YZnB₅O₁₀ (P2₁/c) | r2SCAN | EFG V_zz (Y) -12.5 ×10²¹ V/m² | electric field gradient asymmetry η at the yttrium nucleus 0.54 | EFG V_zz (Zn) 4.62 ×10²¹ V/m² | electric field gradient asymmetry η at the zinc nucleus 0.52 | abs(C_Q) for Zn 13.6 MHz | highest Zn NQR frequency 3.90 MHz